Computed values

Within DFT-PBEsol, titanite-type CaGe2O5 in C2/c, #15 (biaxially strained by -2.4% in the (100) plane) is found to have a directionally averaged hole effective mass (harmonic mean) of 2.479 m0, an E(ε) − E(0) of 14.35 meV per atom and an avg. in-plane stress (+ = tension) of -8.308 GPa. Sr4Bi2S in I4/mmm was studied in DFT (r2SCAN), where its directionally averaged hole effective mass (harmonic mean) equals 0.244 m0, its shear modulus (VRH average) equals 20.55 GPa, its isotropic Young's modulus in the Voigt–Reuss–Hill (VRH) scheme equals 51.26 GPa, its ν_H equals 0.247 and its longitudinal acoustic velocity (polycrystalline average) equals 3.500 km s⁻¹. ordered FrNa0.5Li0.5Se in P-4m2, #115 was studied in MVS, where its directionally averaged hole effective mass (harmonic mean) equals 1.131 m0. Within WC, NbScBa2O6 in Amm2, #38 is found to have a directionally averaged hole effective mass (harmonic mean) of 1.633 m0. Within DFT (r2SCAN), TaLaMg2O6 in C2/m, #12 (remark: doubtful) is found to have a directionally averaged hole effective mass (harmonic mean) of 1.670 m0. vacancy-ordered double perovskite Rb2SeBr6 in Fm-3m (-2.4% uniaxial strain along [111]) was studied in DFT (r2SCAN) (remark: doubtful), where its directionally averaged hole effective mass (harmonic mean) equals 1.095 m0. Within r2SCAN+D3(BJ), Zr2HfSe6 in P-31c, #163 (biaxially strained by +1% in the (0001) plane) is found to have a directionally averaged hole effective mass (harmonic mean) of 0.538 m0, an E(ε) − E(0) of 2.108 meV per atom and an avg. in-plane stress (+ = tension) of 1.369 GPa. AlLaF6 in Fm-3m, #225 (under uniaxial strain of +1% in the [110] direction) was studied in DFT-PBEsol (remark: doubtful), where its directionally averaged hole effective mass (harmonic mean) equals 5.609 m0. Within DFT (LDA), B2S2O9 in C2 (+1% biaxial strain in the (001) plane) (remark: doubtful) is found to have a directionally averaged hole effective mass (harmonic mean) of 2.992 m0. Within MS1, Tl2ScYSe4 in P2/m, #10 is found to have a directionally averaged hole effective mass (harmonic mean) of 0.263 m0. ordered BaSn0.25Ge0.75O3 in P1, #1 (biaxially strained by -1% in the (001) plane) was studied in DFT-PBEsol (remark: doubtful), where its directionally averaged hole effective mass (harmonic mean) equals 2.808 m0. C10H6Ga2F4N4 in C2/m was studied in HSE06+D3(BJ) (remark: doubtful), where its directionally averaged hole effective mass (harmonic mean) equals 4.929 m0. Within vdW-DF, SnLi2Br6 in P-31m, #162 (remark: doubtful) is found to have a directionally averaged hole effective mass (harmonic mean) of 1.226 m0. Within DFT (r2SCAN), B2 barium sulfide is found to have a directionally averaged hole effective mass (harmonic mean) of 0.487 m0. Within DFT-PBEsol, hexagonal SrNiO3 in P63/mmc is found to have a directionally averaged hole effective mass (harmonic mean) of 3.223 m0. C8H8OSe2 in P-1, #2 (at a pressure of 0.5 GPa) was studied in r2SCAN+D3(BJ), where its directionally averaged hole effective mass (harmonic mean) equals 2.149 m0. Within DFT (r2SCAN), Al2Mg3SiO8 in Cm, #8 (biaxially strained by +0.5% in the (010) plane) is found to have a directionally averaged hole effective mass (harmonic mean) of 3.460 m0, an E(ε) − E(0) of 0.348 meV per atom and an avg. in-plane stress (+ = tension) of 1.451 GPa. Within vdW-DF, KH2PO3S in Cm, #8 (remark: doubtful) is found to have a directionally averaged hole effective mass (harmonic mean) of 8.422 m0. NbSeSH in R3m, #160 (under uniaxial strain of -1.5% in the [11-20] direction) was studied in rVV10, where its directionally averaged hole effective mass (harmonic mean) equals 0.915 m0, its E(ε) − E(0) equals 2.120 meV per atom and its longitudinal stress in uniaxial tension (+) or compression (−) equals -2.811 GPa. Within SG4, TlAgNa2F6 in R3, #146 (at a pressure of 2.5 GPa) (remark: doubtful) is found to have a directionally averaged hole effective mass (harmonic mean) of 7.646 m0. Within BLYP+D3, C4H8N10S8 in P-1 is found to have a directionally averaged hole effective mass (harmonic mean) of 1.962 m0. C2H7N3S2 in P-1, #2 (at a pressure of 1 GPa) was studied in rVV10 (remark: doubtful), where its directionally averaged hole effective mass (harmonic mean) equals 3.477 m0. Within TM, scheelite-type zirconium germanate (biaxially strained by -0.5% in the (001) plane) (remark: doubtful) is found to have a directionally averaged hole effective mass (harmonic mean) of 1.471 m0. La2ScAlO6 in C2/m was studied in WC, where its directionally averaged hole effective mass (harmonic mean) equals 1.440 m0. Within vdW-DF-cx, C24H28N2O4 in C2/c (remark: doubtful) is found to have a directionally averaged hole effective mass (harmonic mean) of 4.087 m0. Within TASK, C20H10F8O4 in P-1 (remark: doubtful) is found to have a directionally averaged hole effective mass (harmonic mean) of 3.005 m0. Within WC, Li2O in Pnma (remark: doubtful) is found to have a directionally averaged hole effective mass (harmonic mean) of 1.515 m0. Within hybrid DFT (HSE06), BiBa5AsO2 in Cm, #8 (same cell size and shape as Ba5BiSbO2) (remark: doubtful) is found to have a directionally averaged hole effective mass (harmonic mean) of 1.487 m0. Within DFT (LDA), C7H3ClN2O2 in P-1, #2 (remark: doubtful) is found to have a directionally averaged hole effective mass (harmonic mean) of 3.490 m0. CBrAs in R3m (-1.5% biaxial strain in the (0001) plane) was studied in DFT (LDA), where its directionally averaged hole effective mass (harmonic mean) equals 0.661 m0, its E(ε) − E(0) equals 1.363 meV per atom and its avg. in-plane stress (+ = tension) equals -0.435 GPa. ordered Cs0.75Na0.25NbO3 in Im-3m, #229 was studied in hybrid DFT (HSE06) (remark: doubtful), where its directionally averaged hole effective mass (harmonic mean) equals 0.962 m0. C4H21NO6 in P2_1/m, #11 was studied in TASK (remark: doubtful), where its directionally averaged hole effective mass (harmonic mean) equals 6.288 m0.